Computed values

| crystal | symmetry | system | theory | remark | result |
|---|---|---|---|---|---|
| amorphous oxide with a metal composition of In:Ga:Zn = 1:3:6 | - | O atom (bonded to 1 In, 1 Ga and 1 Zn at 1.78 to 2.08 Å), quenched structure 2, no defects | LAK on r2SCAN geometries | such values missed their lab check; a learned potential made the glass | ¹⁷O quadrupole coupling C_Q (eQV_zz/h) 4.91 MHz |
| orthorhombic Ni<sub>2</sub>Si | Pnma | hydrogen diffusing interstitially, fastest diffusion direction [010], 1 bar H<sub>2</sub>, dilute limit assumed, tunneling and compound formation neglected | RPBE + harmonic transition-state theory on rescaled r2SCAN geometries and vibrations | not checked against measurements; reaching this path from the most stable site may cost more | log10 permeability in atoms/(m·s) at 100 °C -0.1; log10 permeability in atoms/(m·s) at 400 °C 8.6; log10 permeability in atoms/(m·s) at 800 °C 12.7 |
| gaseous Si(CH2SiMe3)Cl3⁻ | - | doublet, anion of: trichloro(trimethylsilylmethyl)silane | ωB97X-D3(BJ) | - | largest Cl-Si-Cl angle (at the central atom) 157 degrees |
| a-HfO<sub>2</sub> with an OH site density of 6.7 sites/nm² | - | reaction O-[C6H11]* + Hf(NMe2)4 → O-Hf(NMe2)3* + [C6H11]NMe2 (Hf(NMe2)4 = tetrakis(dimethylamido)hafnium) at a full inhibitor layer of 3-hexyne (bound by hexyne + H* → C6H11*; 2.5 per nm²), less one molecule per cell,, in-plane cell area 1.19 nm² | HSE06-D3(BJ)//r2SCAN+rVV10 | not checked against measurements; an unconfirmed saddle; one patch of a glass that a learned potential made | energy of the transition state with respect to the separated reactants 0.29 eV; activation barrier relative to the adsorbed state 1.46 eV |
| gaseous CFBr2⁺ | - | singlet, cation of: dibromofluoromethyl radical | ωB97X-D3(BJ) | - | E<sub>ZPE</sub> 0.249 eV |
| alpha-quartz SiO2 | P3221 | As on Si's site next to N on O's site, charge -1, spin 1/2, about C1 symmetry, nucleus: As with 1 N at 1.70 Å and 3 O at 1.80 to 1.95 Å, part of the defect and with the most spin | hybrid DFT (HSE06) | this charge is never the stable one; the isotropic part lacks core polarization; in a test radical the isotropic part was over 25% off the all-electron value | A<sub>iso</sub>(⁷⁵As) 3665 MHz; ⁷⁵As anisotropic HFCC (A∥ − A<sub>iso</sub>)/2 103 MHz |
| amorphous oxide with a metal composition of In:Ga:Zn = 2:2:1 | - | In atom (bonded to 5 O at 2.09 to 2.24 Å), quenched structure 8, no defects | HSE06 on r2SCAN geometries | such values missed their lab check, which had only other elements; a learned potential made the glass | nuclear quadrupole interaction constant C_Q(¹¹⁵In) 203 MHz |
| reaction NH3* → NH2* + H* on Ru(0001) precovered with 1.3 dmpd per nm² | - | 1.59 nm² cell, dmpd: 2,4-dimethylpentadienyl | harmonic transition-state theory on rev-vdW-DF2 | this method missed its lab check on clean surfaces' barriers | decadic logarithm of the forward rate coefficient in s⁻¹ at 200 °C 3.5; decadic logarithm of the forward rate coefficient in s⁻¹ at 300 °C 5.1; decadic logarithm of the forward rate coefficient in s⁻¹ at 400 °C 6.3; log10 of the backward rate constant in site⁻¹ s⁻¹ at 300 °C and unit coverages 2.0 |
| elementary step cyclo[CH(SiH<sub>2</sub>)CHCHCHCH]_ads → Cp_ads + SiH<sub>2</sub>_ads at the cobalt/silicon-terminated CoSi(100) surface | - | - | RPBE//rev-vdW-DF2 | - | E<sub>TS</sub> − E<sub>IS</sub>, with the adsorbed reactant as initial state 0.72 eV |
| gas-phase reaction SiHMe(OEt)2 → Si(OEt)2 + CH4 | - | - | transition-state theory on PBE0-D3(BJ) | not checked against measurements | log10(k∞/s⁻¹) at 200 °C -24.8; log10(k∞/s⁻¹) at 300 °C -18.2; log10(k∞/s⁻¹) at 400 °C -13.4 |
| Ti substituting for Si at the metastable form of the coincidence interface of C54 TiSi2(001) with N-terminated TiN(111) | - | substituting for Si 0.7 Å from the interface plane, one antisite atom per 1.38 nm², matched at 7:19 surface cells, rotated by 4.2°, TiN strained by -3.1% and -3.6%, with a the shortest axis and c the longest | DFT (r2SCAN) | not checked against measurements; an idealized interface, with no sites tried inside the TiN; the clean interface may be only metastable | solute segregation energy, referenced to a substitutional site in bulk TiSi<sub>2</sub> (negative values favour segregation) -2.79 eV |
| amorphous indium gallium oxide with an atomic In:Ga ratio of 1:2 | - | Ga atom (bonded to 5 O; 3.11 Å from the defect) at interstitial H (charge -1; as H on metal; nearest metals Ga at 1.5 Å, In at 3.0 Å, In at 3.0 Å, Ga at 3.1 Å and Ga at 3.2 Å) | HSE06 on r2SCAN geometries | such values missed their lab check; a learned potential made the glass; usually not the lowest form at this charge | C_Q(⁷¹Ga) 18.3 MHz |
| InP | - | aluminum in an interstitial position | r2SCAN+rVV10 with HSE06 band edges | a lower state may be missing; an unsure finite-size correction | transition level ε(2+/3+) measured from the VBM 0.73 eV; transition level ε(2+/3+) measured down from the CBM 0.68 eV |
| rutile MgF<sub>2</sub> | P4<sub>2</sub>/mnm | scandium at the magnesium position, chemical potentials referenced to the elemental phases | hybrid DFT (HSE06) | a hybrid suits this metal reservoir poorly; not checked against measurements | E<sub>form</sub> (E<sub>F</sub> at midgap) -2.02 eV; favored charge state for the Fermi level at the gap center 1 e; formation energy at the VBM for charge state +1 -6.76 eV; formation energy at the VBM for charge state 0 0.96 eV |
| amorphous La<sub>2</sub>O<sub>3</sub> film on amorphous HfO<sub>2</sub> | - | O atom (bonded to 3 Hf at 2.05 to 2.10 Å; 1.5 Å into the amorphous HfO2 from the interface) in a stack | hybrid DFT (HSE06) | one small model of the interface | ground-state intrinsic atomic orbital (IAO) charge on the oxygen atom -0.76 e |
| a free-standing (111) film of 5 cation layers cut from polar orthorhombic (Pca21) Hf0.5Zr0.5O2 | - | polar axis c, Hf and Zr in alternate planes, at -3% biaxial strain, with 1 × (OH⁻ added on the positive face and H⁺ added on the negative face) per 43 Å² cell | LDA on r2SCAN+rVV10 geometries | not checked against measurements; sensitive to the arrangement of H | ΔE<sub>vac</sub> (P+ surface minus P− surface) 0.06 eV |
| H at the Σ9 (221)[1-10] symmetric tilt grain boundary in fcc Rh | - | most stable site, one solute atom per 0.87 nm² | DFT (r2SCAN) | - | distance from the H solute to the nearest Rh atom 1.86 Å; Bader charge on the H solute atom -0.09 e; atomic volume of the H solute (Voronoi) 10.1 Å^3 |
| gaseous Ta(NtBu)(NEtMe)2 | - | name: (tert-butylimido)bis(ethylmethylamido)tantalum | ωB97M-V//ωB97X-D3(BJ) | - | Ta 5d character of the vertically ionized orbital 64 %; Ta 6s character of the vertically ionized orbital 30 %; root-mean-square radius of the orbital emptied on vertical ionisation 1.6 Å |
| sublimation of W<sub>2</sub>(O<sub>2</sub>CCF<sub>3</sub>)<sub>4</sub> | - | molecules joined by long bonds, space group P-1, 1 formula unit per primitive cell, hypothetical packing copied from the Mo analogue | r2SCAN+rVV10//rev-vdW-DF2 | the same calculation in rev-vdW-DF2 missed its lab check on differences between like compounds | ΔE<sub>sub</sub> (static, no vibrations) 171.7 kJ/mol; ΔH<sub>sub</sub>(298 K) 165.0 kJ/mol |
| MoF6 adsorbed on bare anatase TiO2(101) | - | coverage 0.86 per nm², reacted: split into MoF5 (on O and Ti) and F (on Ti), 1 Mo-F bond opened | rev-vdW-DF2//r2SCAN+rVV10 | not checked against measurements; other products may be lower | E<sub>ads</sub> for reactive adsorption from the gas phase (negative if exothermic) -1.71 eV |
| beta-Si3N4 | P63/m | interstitial Ca, in the lowest form on its migration path | DFT-PBEsol | not checked against measurements | charge-state +2 relaxation volume, Fermi level pinned to the valence band edge 4.2 Å^3; relaxation volume in charge state +2 with the Fermi level at the conduction band minimum 8.5 Å^3 |
| loss of SiCl<sub>3</sub> from Si<sub>3</sub>Cl<sub>8</sub> to give Si(SiCl<sub>3</sub>)Cl<sub>2</sub> in the gas phase | - | parent molecule: octachlorotrisilane | B2GP-PLYP-D3(BJ)//ωB97X-D3(BJ) | not checked against measurements | dissociation energy at 0 K 3.22 eV |
| gas-phase DEA reaction e⁻ + AsI → As + I⁻ | - | - | B2GP-PLYP-D3(BJ)//ωB97X-D3(BJ) | not checked against measurements | minimum energy thermochemically required for the reaction at 0 K -0.85 eV |
| amorphous InGaZnO4 of low density (4.75 g/cm³) | - | In atom (bonded to 5 O; 3.96 Å from the defect) at an O vacancy (charge 0; the missing O was bonded to 2 In and 1 Zn; nearest metals Zn at 1.6 Å, In at 1.9 Å, In at 2.5 Å, Ga at 3.0 Å and Ga at 3.5 Å) | HSE06 on r2SCAN geometries | such values missed their lab check, which had only other elements; a learned potential made the glass | nuclear quadrupole interaction constant C_Q(¹¹⁵In) 139 MHz |